Simulation summary

A random alloy of Ba0.754Ca0.246O in Fm-3m was studied in DFT (r2SCAN), where its E_f equals -2.80 eV/atom.
Within DFT (r2SCAN), the (11-20) surface of Yb2Pb in P63/mmc (ending in Yb2Pb over Yb2Pb) is found to have a vacuum work function of 3.22 eV.
In4PdCe(112) surface in Cmcm, #63 (In termination above Pd and CeIn2) was studied in DFT (r2SCAN), where its vacuum work function equals 4.01 eV.
A Sm-for-Mg substitution in Mg₃TeSe₂ in Cc (4a (0.03, 0.24, 0.5)) was studied in r2SCAN+rVV10 with HSE06 band edges (remark: further charges may be stable; 4f levels left out), where its E(+1/0) - E_VBM equals 2.66 eV and its E_CBM - E(+1/0) equals 0.59 eV.